First-principles data

When the (110) surface of Sc2HfPd3Ge3 in Amm2 (7.3 Å film) is calculated with optPBE-vdW, the work function Φ is 4.5 eV.

When CoPd2 in Immm is calculated with r²SCAN, the density of electronic states g(E) within roughly 0.2 eV on either side of the Fermi level is 0.626 states/eV per atom, the ⟨v$_F$⟩ is 4.818 10⁵ m/s, the near-E$_F$ spin polarization is -60.54 %, the VRH shear modulus G is 59.25 GPa, the VRH Young's modulus is 159.7 GPa and the highest spin magnetic moment among all atomic sites is 2.247 μ_B.

When the (010) surface plane of wolframite-type InNbO$_4$ (17.4 Å thick) is calculated with HSE03, the calculated direct gap E$_g$,dir is 4.648 eV.

When the (11-20) surface plane of LiBaP in P6$_3$/mmc, hexagonal (11.2 Å thick) is calculated with MS2, the ionisation energy is 3.0 eV.

When substitutional sulfur on the oxygen site in LiFeC$_2$O$_6$ in R-3, rhombohedral (substitution level 1/24) is calculated with GGA-PBEsol (remark: not the ground state), the total spin moment per cell is 20 μ_B and the highest spin magnetic moment among all atomic sites is 3.928 μ_B.

We ran PBEsol+DMFT on the (110) surface plane of ZrW$_2$MoN$_2$ in P4mm, tetragonal (4.3 Å thick) and found that its largest long-lived d-shell local moment in the paramagnetic state is 0.218 μ_B, its largest unscreened (instantaneous) d-shell local moment is 1.822 μ_B and its mass enhancement m*/m is 1.062.

When substitutional cadmium on the zinc site in BaPtZn in P6$_3$/mmc, hexagonal (substitution level 1/12) is calculated with optB88-vdW, the density of electronic states g(E) within roughly 0.4 eV on either side of the Fermi level is 0.437 states/eV per atom.

We ran r²SCAN on ordered LuTa$_{0.5}$Nb$_{0.5}$O$_4$ in C2, monoclinic and found that its orientationally averaged effective hole mass (harmonic average) is 1.800 m₀ and its excess enthalpy over a mechanical mixture of C2/c LuTaO$_4$ and C2/c LuNbO$_4$ is 0.264 meV atom⁻¹.